crystal  case  method  remark  largest free energy barrier at 25 °C measured from the reactants or any preceding minimum [kJ/mol]
aqueous oxidation of the Si-Sb bond of SiH2(OH)-SbH2 (a cluster model of antimony-doped silicon) by H2O2 with NH3  3 further explicit waters, etchant at 1 mol/L, its parts already together, an alternative to the lowest path found, multistep oxidation  PBE0-D3(BJ)/SMD//B3LYP-D4  this method missed its lab check  52.3